With r2SCAN on HSE06 geometries, we obtain for the (Al_Ga–Mn_Ga) defect complex in α-gallium(III) nitride (charge -1, spin 5/2, about C1 symmetry, nucleus: N with 3 Ga at 1.90 to 1.91 Å and 1 Mn at 2.08 Å, 2.08 Å from the atom with the most spin) a quadrupole coupling eQVzz/h of ¹⁴N of -1.49 MHz and a net spin on the atom (in its Voronoi cell) of 0.076 electrons.
With r2SCAN on HSE06 geometries, we obtain for the (S_N–S_N) defect complex in 2H-aluminum nitride (charge -1, spin 1/2, about Cs symmetry, nucleus: N with 4 Al at 1.85 to 1.91 Å, 3.25 Å from the atom with the most spin) a quadrupole coupling eQVzz/h of ¹⁴N of -0.23 MHz and a net spin on the atom (in its Voronoi cell) of 0.062 electrons.